Calculated properties

With transition-state theory on optB88-vdW//r2SCAN+rVV10, we obtain for tricarbonyl(trimethylenemethane)ruthenium adsorbed on a full inhibitor layer of trimethoxy(propyl)silane (bound by Si(nPr)(OMe)3 + H* → SiC5H13O2* + CH4O; 2.0 per nm²) on amorphous WO3 with 4.1 OH per nm² (a model of tungsten's native oxide) (1.46 nm² cell, gas at 10 Pa) (remark: not checked against measurements; one patch of a glass that a learned potential made; with estimated vibrations) a log10 of the equilibrium fractional coverage by the intact molecule, ignoring reactions (250 °C) of -7.4.
Calculations on MoOF4 adsorbed on a full inhibitor layer of (dimethylamino)trimethylsilane (bound by SiMe3(NMe2) → SiC5H14N* + ½ H2; 2.0 per nm²), less one molecule per cell, on bare W(110) (1.48 nm² cell, gas at 10 Pa) with transition-state theory on rev-vdW-DF2//r2SCAN+rVV10 (remark: not checked against measurements; with estimated vibrations) yield a log10 of the equilibrium fractional coverage by the intact molecule, ignoring reactions (400 °C) of 0.0.
Calculations on Mo(CO)6 adsorbed on a full inhibitor layer of pivalic acid (bound by tBuCOOH → C5H9O* + O* + ½ H2; 2.6 per nm²) on clean Mo(110) surface (1.54 nm² cell, gas at 10 Pa) with transition-state theory on rev-vdW-DF2//r2SCAN+rVV10 (remark: not checked against measurements; with estimated vibrations) yield a log10 of the equilibrium fractional coverage by the intact molecule, ignoring reactions (250 °C) of -10.3.
With transition-state theory on optB88-vdW//r2SCAN+rVV10, we obtain for SiCl4 adsorbed on Si(110) covered by a monolayer of hydrogen (one atom bound to each uppermost Si) (1.25 nm² cell, gas at 10 Pa) (remark: not checked against measurements) a log10 of the equilibrium fractional coverage by the intact molecule, ignoring reactions (250 °C) of -8.4.
Calculations on HfCl4 adsorbed on a full inhibitor layer of benzotriazole (bound by benzotriazole + OH* → C6H4N3* + H2O; 2.1 per nm²) on amorphous SiO2 surface with an OH density of 4.1 nm⁻² (1.45 nm² cell, gas at 10 Pa) with transition-state theory on ωB97M-V//r2SCAN+rVV10 (remark: not checked against measurements; one patch of a glass that a learned potential made; the slab has a lower form; with estimated vibrations) yield a log10 of the equilibrium fractional coverage by the intact molecule, ignoring reactions (250 °C) of -1.4.
Calculations on HfCl4 adsorbed on a full inhibitor layer of ethanol (bound by EtOH + OH* → C2H5O* + H2O; 4.7 per nm²), less one molecule per cell, on amorphous Ta2O5 surface with an OH density of 4.7 nm⁻² (1.27 nm² cell, gas at 10 Pa) with transition-state theory on r2SCAN+rVV10 (remark: not checked against measurements; one patch of a glass that a learned potential made; the slab has a lower form; with estimated vibrations) yield a log10 of the equilibrium fractional coverage by the intact molecule, ignoring reactions (250 °C) of -0.4.
With transition-state theory on ωB97M-V//r2SCAN+rVV10, we obtain for Mo(CO)6 adsorbed on a full inhibitor layer of methanesulfonic acid (bound by MeSO3H + OH* → CH3SO3* + H2O; 3.6 per nm²) on amorphous Al2O3 surface with an OH density of 7.2 nm⁻² (1.11 nm² cell, gas at 10 Pa) (remark: not checked against measurements; one patch of a glass that a learned potential made; the slab has a lower form; with estimated vibrations) a log10 of the equilibrium fractional coverage by the intact molecule, ignoring reactions (250 °C) of -7.5.
Calculations on pentanenitrile adsorbed on amorphous HfO2 surface with an OH density of 6.7 nm⁻² (1.19 nm² cell, gas at 10 Pa) with transition-state theory on optB88-vdW//r2SCAN+rVV10 (remark: not checked against measurements; one patch of a glass that a learned potential made) yield a log10 of the equilibrium fractional coverage by the intact molecule, ignoring reactions (250 °C) of -2.9.
Calculations on MoF6 adsorbed on Cu2O(100) with 5.6 bridging OH per 100 Å² (model for the native oxide on copper) (1.43 nm² cell, gas at 10 Pa) with transition-state theory on r2SCAN+rVV10 (remark: not checked against measurements; a structure isn't fully relaxed; an electron probably moves on adsorption; the adsorbed molecule is an ion) yield a log10 of the equilibrium fractional coverage by the intact molecule, ignoring reactions (250 °C) of 0.0.
With transition-state theory on optB88-vdW//r2SCAN+rVV10, we obtain for tricarbonyl(trimethylenemethane)ruthenium adsorbed on a full inhibitor layer of butylphosphonic acid (bound by BuPO3H2 → PC4H10O3* + ½ H2; 5.6 per nm²) on clean TiN(100) (1.78 nm² cell, gas at 10 Pa) (remark: not checked against measurements; its electronic state is in doubt; with estimated vibrations) a log10 of the equilibrium fractional coverage by the intact molecule, ignoring reactions (250 °C) of -9.9.
With transition-state theory on rev-vdW-DF2//r2SCAN+rVV10, we obtain for tricarbonyl(trimethylenemethane)ruthenium adsorbed on a full inhibitor layer of diethyl sulfide (bound by Et2S → C4H9S* + ½ H2; 2.7 per nm²) on clean Cu(111) surface (1.48 nm² cell, gas at 10 Pa) (remark: not checked against measurements; with estimated vibrations) a log10 of the equilibrium fractional coverage by the intact molecule, ignoring reactions (250 °C) of -11.4.
With transition-state theory on optB88-vdW//r2SCAN+rVV10, we obtain for MoCl5 adsorbed on a full inhibitor layer of butanoic acid (bound by nPrCOOH + NH2* → C4H7O2* + NH3; 4.3 per nm²) on amorphous Si3N4 with 4.3 NH2 and 4.3 NH per 100 Å² of surface (1.16 nm² cell, gas at 10 Pa) (remark: not checked against measurements; its electronic state is in doubt; one patch of a glass that a learned potential made; the slab has a lower form; with estimated vibrations) a log10 of the equilibrium fractional coverage by the intact molecule, ignoring reactions (400 °C) of -7.2.